Calculated properties

[DD-RSH-CAM] gallium aluminum nitride (GaAl₇N₈) in Cm, magnesium incorporated on the gallium sublattice (MgGa), chemically ordered alloy: r_min(Mg–N), charge state q = 0 = 1.98 angstrom, Mg off-site displacement, q = 0 = 0.13 angstrom, r_min(Mg–N), charge state q = -1 = 2.02 angstrom, Mg off-site displacement, q = -1 = 0.02 angstrom
[transition-state theory on rev-vdW-DF2//r2SCAN+rVV10] β-Si₃N₄(0001) with 6.0 OH/nm² and 6.0 NH/nm², reaction O-H* + Hf(MeCp)2Me(OMe) → O-Hf(MeCp)2(OMe)* + CH4 (Hf(MeCp)2Me(OMe) = methoxo(methyl)bis(methylcyclopentadienyl)hafnium), supercell area 1.50 nm², p_gas = 10 Pa (remark: this method missed its lab check on sticking probabilities; a lower path may exist; the slab has a lower form; with estimated vibrations): Arrhenius activation energy of the reaction from the adsorbed state at 250 °C = 0.74 eV, log10 of the rate constant from the adsorbed state in s⁻¹ at 250 °C = 7.0, lg(k_rev/s⁻¹), T = 250 °C = -7.9, decadic logarithm of the reaction probability per incident molecule at 250 °C = -4.2
[PBEsol ΔSCF on r2SCAN+rVV10 geometries] AlN(0001), with NH2 on three in four of the top Al atoms and NH3 on the rest, F atom (in C5HF6O2, which has no bond to the surface; bonded to C; one of 6 alike) of reacted hexafluoroacetylacetone (enol) (split into C5HF6O2 (with no bond to the surface) and H (on N)), coverage 1.00 per nm² (remark: its lab check passed, but had no case like this; the slab has an unscreened polarization field; the slab's own field lowers the top's lines by roughly 0.55 eV against the substrate's; other products may be lower): F 1s XPS peak position on a binding-energy scale zeroed at the adsorbate-free surface's vacuum level and calibrated with one measured line = 691.84 eV
[rev-vdW-DF2] CH₃CHO on Cu(111) (remark: this method missed its lab check on binding energies): adsorption free energy in the harmonic approximation at 200 °C and 10 Pa = 0.79 eV, adsorption free energy in the harmonic approximation at 300 °C and 10 Pa = 1.01 eV, adsorption free energy in the harmonic approximation at 400 °C and 10 Pa = 1.23 eV
[r2SCAN+rVV10] vacuum-separated Hf₀.₅Zr₀.₅O₂ (201) slab containing 8 cation planes and constructed from the antipolar orthorhombic structure (space group Pbca), indices based on a 10.0 × 5.2 × 5.1 Å unit cell, layered Hf/Zr ordering, bare surfaces (remark: not checked against measurements; the k-mesh can miss a band edge): EA (bulk band edge, mean of both faces) = 2.01 eV
[r2SCAN + Boltzmann transport with a constant relaxation time] YPd3S4 in Pm-3n, r2SCAN structure (remark: this method missed its lab check on Hall coefficients for a constant mean free path; the mean Hall coefficient's sign depends on the scattering that is assumed): ordinary low-field Hall coefficient RH at 295 K (negative for electrons) = -6.72 ×10⁻¹⁰ m³/C
[PBEsol on rescaled r2SCAN geometries] Al in Fm-3m, free-standing 1.15 nm thick (111) film, 5 atomic layers, with 7.3 F atoms/nm² adsorbed in an ordered layer on the top face, 300 K, current along [1-21] (remark: not checked against measurements): G_ball/W = 17.1 G₀/nm, ballistic conductance per unit cross-sectional area = 1.14 ×10¹⁵ S/m², bulk-normalized ballistic conductance per area = 0.763, σ/σ_bulk (same constant τ) = 0.559, ballistic conductance ratio G/G_clean (same crystallographic direction) = 0.809
[ωB97X-D3(BJ)] gaseous WF(NH2)⁻, quartet, anion of: amidofluorotungsten: Hirshfeld atomic charge of W = -0.33 e, Hirshfeld atomic charge of F = -0.37 e, net charge on the amido ligand from Hirshfeld population analysis = -0.30 e, net Hirshfeld spin population at the W site = 2.88, net Hirshfeld spin population at the F site = 0.06, Hirshfeld spin population of the amido group = 0.07